Formula	Symmetry	Method	Result
Na2LiCoF6	I4/m	r2SCAN+U shifted to the HSE06 gap	static refractive index n(0) 1.49; high-frequency dielectric constant 2.23; refractive index n (λ = 589 nm) 1.51; static electronic birefringence 0.005; optical birefringence at 589 nm 0.006; νd 50
Au2 Ba1 Ge1	I-4m2	DFT (r2SCAN)	Fermi-level density of states g(EF) in the presence of SOC 0.32 per eV per atom
Cr2 Te6 V1	C2/m	r2SCAN+rVV10	volume scaling exponent of the magnetic moment 0.35; K 34.7 GPa
In1 La4 Ru2	P1	DFT (r2SCAN)	occupation n_5d per La atom 2.1; centroid of the occupied La 5d PDOS (EF = 0) -1.91 eV; occupation n_4f per La atom 0.2; centroid of the occupied La 4f PDOS (EF = 0) -1.80 eV; occupation n_4d per Ru atom 7.4; centroid of the occupied Ru 4d PDOS (EF = 0) -2.23 eV
Sr3Rh4Cu2	C2/m	DFT (r2SCAN)	principal EFG component Vzz at the Cu site 3.87 ×10²¹ V/m²; EFG asymmetry parameter η at the Cu site 0.66; magnitude of e²qQ/h at the Cu site 20.6 MHz; highest nuclear quadrupole resonance frequency of copper 11.0 MHz
LiLaP4O12	C2/c	r2SCAN with spin–orbit coupling	hole-band spin splitting 0.00 meV; valence-band spin-splitting constant 0.00 eV Å; spin splitting ΔCB 0.00 meV; coefficient α of the linear-in-k spin splitting in the conduction band 0.00 eV Å
Ac1 O6 Sc1 W1	P-31c	DFT (r2SCAN)	energy separation between the two highest valence bands 0.17 eV
SrGe7P12	R-3	hybrid DFT (HSE06)	computed Eg (direct) 1.70 eV; computed band gap in the presence of spin-orbit coupling 1.57 eV
Pd2 Pt2 Rh1	R-3m	DFT (r2SCAN)	occupation n_4d per Rh atom 8.1; centroid of the occupied Rh 4d PDOS (EF = 0) -2.81 eV; occupation n_4d per Pd atom 9.3; centroid of the occupied Pd 4d PDOS (EF = 0) -2.55 eV; occupation n_5d per Pt atom 8.9; centroid of the occupied Pt 5d PDOS (EF = 0) -3.49 eV
Sr3Cu4Si2	C2/m	DFT (r2SCAN)	width of the hyperbolic region 0.00 eV; interband ε2 averaged over 800–2500 nm 27
Br4 Cl3 S1 Ti3	P3	r2SCAN+U+rVV10	Ti–Cl nearest-neighbor distance 2.40 Å; Ti–S nearest-neighbor distance 2.41 Å; Ti–Br nearest-neighbor distance 2.58 Å
F3 O5 V3	Cc	r2SCAN+U shifted to the HSE06 gap	computed blueshift of the absorption onset from the bandgap 0.22 eV; direct absorption onset at α = 10 μm⁻¹ 2.67 eV; direct optical absorption coefficient α at λ = 589 nm 0.00 per μm; ideal solar cell efficiency for a 0.5 μm thick absorber with direct absorption only 13.7 %